Simulation summary

Q: What does r2SCAN give for mercury incorporated on the gallium sublattice (HgGa) (site 1 of 3) in Ga₇Te₁₀ (R32) (1 of 14 replaced)?
A: The substitution energy is 0.9 eV.

Q: What does PET-OMat-S (machine-learned potential) give for sodium incorporated on the aluminum sublattice (NaAl) in D0c AlPt₃ (1 of 8 replaced)?
A: The substitution energy is 2.6 eV.